Calculated properties

Compound & Symmetry & System & Theory & Result \\
\hline
(100)-oriented CoIrGeSi surface & P2_1, monoclinic & 9.4-Å-thick slab & DFT-PBE & mean nearest-neighbor separation 2.388 angstrom; distance between the top and bottom atomic planes of the slab 7.966 angstrom; shortest interatomic distance d_min 2.343 angstrom \\
(110)-oriented LiNaSiH6 surface & F-43m, cubic & 5.0-Å-thick slab & DFT (LDA) & E_vac − E_VBM 4.9 eV \\
lithium aluminum disulfide & R3m, rhombohedral & - & PET-OMAD-S (machine-learned potential) & elastic tensor component C44 13.55 GPa \\
Al7Ga & Fm-3m & - & DFT (r2SCAN) & density of states N(E) averaged over approximately E_F ± 0.4 eV 0.367 states/eV per atom; enthalpy of mixing ΔH_mix with respect to pure Fm-3m aluminum and Fm-3m gallium 9.579 meV per atom \\